1. SnGa2La2 (Cmcm): r²SCAN states at the Fermi level 0.35 per eV per atom
2. Hg2KRbAs2 (P-3m1): r2SCAN+rVV10 states at the Fermi level 0.034 per eV per atom
3. Fe3W4 (P6/mmm): r²SCAN states at the Fermi level 0.93 per eV per atom
4. Ag2F5 (C2/c): r²SCAN states at the Fermi level 0.30 per eV per atom
5. Pt3RhGe2 (Pmc21): r²SCAN states at the Fermi level 0.25 per eV per atom
6. Nb6MoCo (I4/mmm): r²SCAN states at the Fermi level 0.68 per eV per atom
7. Tl2CoTh6 (P-62m): r²SCAN states at the Fermi level 1.06 per eV per atom
8. Ti2PdPtCu2Ga2 (P-4m2): r²SCAN states at the Fermi level 0.40 per eV per atom
9. Chevrel-phase Mo6SrSe8: r²SCAN states at the Fermi level 0.57 per eV per atom
10. ZnSb (Imm2): r2SCAN+rVV10 states at the Fermi level 0.25 per eV per atom
11. Ca3PdAl3Ge2 (P-62m): r²SCAN states at the Fermi level 0.33 per eV per atom
12. La2LiGe4Si2 (Cmmm): r²SCAN states at the Fermi level 0.27 per eV per atom
13. AlCoLa3 (C2/m): r²SCAN states at the Fermi level 0.74 per eV per atom
14. CuYSi (P63/mmc): r²SCAN states at the Fermi level 0.41 per eV per atom
15. CuNi2Ba (R3m): r²SCAN states at the Fermi level 0.59 per eV per atom
16. FeCrTa2 (Cmcm): r²SCAN states at the Fermi level 0.88 per eV per atom
17. Au12Cu6Ni (R-3): r²SCAN states at the Fermi level 0.33 per eV per atom
18. Ga3Nb2 (P4/m): r²SCAN states at the Fermi level 0.47 per eV per atom
19. La6P2TeS3 (C2/m): r2SCAN+rVV10 states at the Fermi level 0.40 per eV per atom
20. Pt5Fe2Mn (Cmmm): r²SCAN states at the Fermi level 0.52 per eV per atom
21. Bi2Ir (Pnnm): r2SCAN+rVV10 states at the Fermi level 0.36 per eV per atom
22. RhSrCsO3 (C2/m): r²SCAN states at the Fermi level 0.30 per eV per atom
23. Ga3RuMg2 (P63/mmc): r²SCAN states at the Fermi level 0.49 per eV per atom
24. PtTa2C (R-3m): r²SCAN states at the Fermi level 0.61 per eV per atom
25. Al5PdZr (P4/mmm): r²SCAN states at the Fermi level 0.36 per eV per atom
26. Al2Zr3Sc3 (Pmmm): r²SCAN states at the Fermi level 0.84 per eV per atom
27. AlEr (Pbcm): r²SCAN states at the Fermi level 0.60 per eV per atom
28. Fe3Cr (Pm-3n): r²SCAN states at the Fermi level 0.52 per eV per atom
29. Am2O2Se (P-3m1): r²SCAN states at the Fermi level 0.56 per eV per atom
30. Ga5Zn3Y2 (Ibam): r²SCAN states at the Fermi level 0.24 per eV per atom
31. Al2Ni6Tm3 (Im-3m): r²SCAN states at the Fermi level 0.49 per eV per atom
32. La3Co4Ga4 (I-43m): r²SCAN states at the Fermi level 0.61 per eV per atom